Calculated properties

At the PBE level, yttrium incorporated on the scandium sublattice in ScHf₃ (space group P6₃/mmc) (substituted fraction x = 1/6) shows a density of states within about 0.4 eV of the Fermi energy of 0.928 states/eV per atom.
At the vdW-DF-cx level, the (100) Cr₂Tl surface (space group I4/mmm) (6.1 Å slab) (remark: doubtful) shows a density of states within about 0.2 eV of the Fermi energy of 0.791 states/eV per atom.
According to LDA, the (11-20) surface of Si3Ge2Sn (space group P3m1) (4.0 Å film, hydrogen-capped) (remark: doubtful: it includes the strain energy of another functional's geometry) has a surface energy referenced to the bulk and molecular H₂ of 0.039 J/m².
According to PBEsol, the (11-20) surface of O3-NaScO2 (space group R-3m) (4.7 Å film) has an E_vac − E_VBM of 4.30 eV.
According to Stillinger-Weber (force field), CdZn₄Te₃Se₂ (space group Cm) has a volume per atom of 26.9 Å^3/atom.
At the PBE level, the (101) L10 NiFe surface (space group P4/mmm) (12.3 Å slab) shows a net magnetization of 1.66 μB per atom.
Experimentally, W (Im-3m) has a shear modulus of 152 GPa (bcc), a Young's modulus of 411 GPa (isotropic), a C11 of 523 GPa (single crystal, 293 K), a C12 of 205 GPa (cubic, single crystal, 298 K, adiabatic), a C44 of 151 GPa (bcc, single crystal, 298 K) and a Poisson's ratio of 0.28 (wire). At the MACE-MPA-0 (machine-learned potential) level, W shows a Hill-averaged shear modulus GH of 150.8 GPa, an isotropic Young's modulus in the Voigt–Reuss–Hill (VRH) scheme of 398.1 GPa, an elastic stiffness coefficient c11 of 586.7 GPa, an elastic stiffness coefficient c12 of 258.7 GPa, an elastic stiffness coefficient c44 of 142.7 GPa and a Poisson's ratio νH in the Hill approximation of 0.320.
At the PBEsol level, a neutral aluminum monovacancy in Ga₂AlAs₃ (space group Cm) (30-atom simulation cell) shows an avg. 1NN radial relaxation around the defect (+ outward, − inward) of -0.259 Å and a greatest distance moved by any host atom of 0.314 Å.